DFT results

At the hybrid DFT (HSE06) level, a neutral interstitial C atom in ordered Hf1.5Zr1.5NbN4 (C2/m) (48-atom cell, from the pure elements) (remark: doubtful: it includes the strain energy of another functional's geometry) shows a defect formation enthalpy ΔHf of 6.2 eV.
According to GAM, the (100) surface plane of mercury phosphide HgP2 (Pna21) (19.6 Å film) (remark: doubtful: it includes the strain energy of another functional's geometry) has a specific surface energy of 0.3 J m-2.
According to DFT (r2SCAN), a Sr dopant on a K site in scheelite-type potassium tetraoxoruthenate(VII) (1 in 4) (remark: doubtful) has a DOS near EF (about ±0.4 eV) of 0.375 states/eV per atom, a spin polarization near the Fermi level of 92.39 % and a total magnetization of the cell of 5 μ_B.
According to DFT (r2SCAN), the (110) surface plane of WNi3Zn2 intermetallic (P4/mmm) (11.3 Å film) has a specific surface energy of 2.3 J m-2.
At the SevenNet-0 (machine-learned potential) level, a neutral vacant H site in AgF2H (R-3m) (32-atom cell, from the pure elements) shows a defect formation enthalpy ΔHf of 2.0 eV.
According to r2SCAN+rVV10, SrNiO3 (P63mc) has a hole eff. mass (directional harmonic avg.) of 3.800 m₀.
According to DFT (r2SCAN), Y2MnNi3Ga4 intermetallic (P-4m2) has a DOS near EF (about ±0.4 eV) of 0.626 states/eV per atom, a spin polarization near the Fermi level of -1.75 % and a largest local spin magnetic moment μ_spin of 3.764 μ_B.
At the DFT (r2SCAN) level, a neutral vacant Ir site in CsCl-type ScIr (32-atom cell, Ir-rich) shows a defect formation enthalpy ΔHf of 2.1 eV.
According to hybrid DFT (HSE06), W substituting for Ta in TaRhNiZn (I-4m2) (1 in 8) has a substitutional energy of 1.9 eV.
According to r2SCAN+D3(BJ), HfZr3Ti2S4Se8 (P1) has a mean bond length at the Zr site for 6-fold coordination of 2.616 Å.
At the DFT (r2SCAN) level, an As dopant on a Si site in Ga2SiTe (I-42d) (1 in 8) shows a calculated widest band gap in the vicinity of the Fermi level of 0.933 eV and a calculated ε(lowest unoccupied) − ε(highest occupied) of 0.000 eV.
At the DFT (r2SCAN) level, the (11-20) surface plane of SrIrCuZn intermetallic (R3m) (6.4 Å film) shows a specific surface energy of 1.2 J m-2.